Computed values

1. monoclinic tungsten molybdenum selenide (WMoSe4) in C2/m, 2D sheet, 2 layers: SevenNet-0+D3(BJ) (machine-learned potential) cleavage energy 0.6 J/m2
2. half-Heusler CoZrSb in F-43m: DFT-PBEsol calculated smallest direct gap 1.759 eV
3. trigonal hafnium titanium niobium nitride (HfTi2NbN4) in P3m1, neutral Hf-on-Ti antisite defect (Hf_Ti) (site 2 of 2), 32-atom cell: DFT-PBE density of states within about 0.4 eV of the Fermi level 0.385 states/eV per atom
4. orthorhombic cobalt copper germanide (CoCuGe2) in Pmn21: PET-OMat-S (machine-learned potential) lowest optical phonon at the zone centre (negative if imaginary) 89.24 cm⁻¹
5. Ti2VSnS4Se4, sheet: DFT-PBEsol largest spin moment on one atom 1.000 μB
6. rhombohedral BiSbSe2Te in R3m, 2D sheet, 2 layers: optB86b-vdW ionization energy 5.5 eV
7. orthorhombic nickel aluminum arsenide (Ni2AlAs) in Pmn21: AM05 density of states at the Fermi level 0.351 states/eV per atom
8. titanium silicide (TiSi), (010) slab, about 12 Å thick, with Ta for the outermost Ti: SCAN density of states within about 0.2 eV of the Fermi level 0.608 states/eV per atom
9. trigonal Pt-Cu-Al compound Pt2CuAl6 in P-3m1, neutral Pt-on-Al antisite defect (Pt_Al) (next to 6 Al, 3 Cu and 1 Pt), 36-atom cell, from the pure elements: optB88-vdW (remark: doubtful: it includes the strain energy of another functional's geometry) formation energy 0.1 eV
10. monoclinic Be4CdS3Se2 in Cm, neutral vacant Be site (Va_Be) (site 2 of 4), 30-atom cell: DFT-r2SCAN (remark: doubtful: the moment doesn't fit the electron count, so bands are partly filled on this k-mesh) net spin moment of the cell 1.755 μB, largest spin moment on one atom 0.284 μB
11. delta-WN in P-6m2: vdW-DF-C09 (remark: doubtful: it includes the strain energy of another functional's geometry) formation energy -0.6 eV/atom; vs expt.: formation enthalpy -0.127 eV/atom (δ, WC-type, 298 K)
12. cubic Li-Ag compound LiAg7 in Fm-3m: DFT (LDA) lattice constant a 7.963 Å
13. Ga-I(0 1 0) surface, 11.7 Å film: DFT-PBE (remark: doubtful) density of states within about 0.2 eV of the Fermi level 0.566 states/eV per atom
14. WSiC2 in P63mc: LAK density of states within about 0.4 eV of the Fermi level 0.355 states/eV per atom
15. orthorhombic La-Sc compound La3Sc(1 0 0) surface in Imm2, 3.6 Å film: PET-OMAD-S (machine-learned potential) surface energy 1.0 J/m2
16. orthorhombic In5CuS4Se4 in Cmm2, neutral O interstitial (O_i), 28-atom cell: DFT-PBE largest shift of a host atom 0.441 Å